Calculated properties

* Zn6PtBa2 (space group P-3m1): r²SCAN width of hyperbolic range 0.00 eV, mean interband ε2 from 800 to 2500 nm 36
* ScTm3K4Se8 (space group R-3m): r²SCAN+rVV10 electron mass (in the ab plane) 0.65 m_e, electron mass (along c) 1.0 m_e
* Zr2Yb2O5Se2 (space group I4/mmm): r²SCAN electrons per atom (filled shells, O 2p) 4.9, band centre from the Fermi level (filled shells, O 2p) -4.16 eV, electrons per atom (filled shells, Se 4p) 4.5, band centre from the Fermi level (filled shells, Se 4p) -1.74 eV
* CdI2-type magnesium chloride: r²SCAN r2SCAN gap without the coupling 6.41 eV [observed: MgCl2 (R-3m): band gap 9.2 eV]
* AlGa2RhSc4 (space group R-3m): r²SCAN mean Bader charge (Sc) 1.44 e, mean Bader charge (Rh) -2.01 e, mean Bader charge (Ga) -1.32 e, mean Bader charge (Al) -1.13 e
* LaIn2S4 (space group Cmcm): r²SCAN wavelength (dip in reflectance) 610 nm, reflectance (dip in reflectance) 16 %
* Ni3Ca2Sr2C5 (space group C2/m): r²SCAN reflectance (450 nm) 32 %, reflectance (550 nm) 35 %, reflectance (633 nm) 34 %, reflectance (650 nm) 36 %
* IrLiRb2H6 (space group P-3m1): r²SCAN shifted to the HSE06 gap with spin–orbit coupling onset of direct absorption at 1 per μm 4.67 eV, calculated onset above band gap 0.22 eV, onset of direct absorption at 10 per μm 5.83 eV, direct absorption at 589 nm 0.00 per μm, efficiency of an ideal solar cell 0.5 μm thick by direct absorption 0.0 %
* CuLaBaSeS2 (space group Cmcm): HSE calculated least direct gap 2.32 eV, calculated band gap with spin-orbit coupling 2.15 eV
* Rh9MnV2 (space group P4/mmm): r²SCAN volume 13.6 Å³ per atom
* AlGa6Zr (space group Cmmm): r²SCAN resistivity times mean free path along worst axis 15.6 ×10⁻¹⁶ Ω m²
* NiSr3Ge2O8 (space group P-3m1): r²SCAN+U density 5.24 g/cm³
* C3H6N8O3 (space group P21/c): r²SCAN+rVV10 mean Bader basin volume (C) 6.9 Å³, mean Bader basin volume (H) 2.4 Å³, mean Bader basin volume (O) 13.9 Å³, mean Bader basin volume (N) 12.4 Å³
* Y2Ba3O5Br2 (space group I4/mmm): r²SCAN shifted to the HSE06 gap refractive index at long wavelengths 1.90, electronic permittivity 3.61, refractive index at 589 nm 1.93, birefringence at long wavelengths 0.010, birefringence at 589 nm 0.011, Abbe number 39
* Bi3GdO4Br4 (space group P4mm): r²SCAN+rVV10 mean Bader charge (Gd) 2.12 e, mean Bader charge (Bi) 1.87 e, mean Bader charge (O) -1.27 e, mean Bader charge (Br) -0.66 e
* B8O (space group Cm): r²SCAN electron mass (along b) 0.54 m_e, electron mass (at 3° from c) 1.9 m_e, electron mass (at 3° from the normal to the bc plane) 2.8 m_e